O2 Pb1 Sn1 [P4mm], +3.6% biaxial strain parallel to (001) by rev-vdW-DF2 -> computed band gap 1.1 eV
KH [Fm-3m] by HSE06@PBE -> computed band gap 4.5 eV
N2 Ti1 Zr1 [P4/mmm], +3% [001] uniaxial strain, lateral dimensions fixed by GGA-PBEsol -> computed band gap 0.0 eV
cubic diamond (C), at 3 GPa by GW (G0W0 from PBE) -> computed band gap 5.4 eV; vs experimental value: C (diamond, Fd-3m) at ambient pressure: band gap = 5.4 eV (300 K)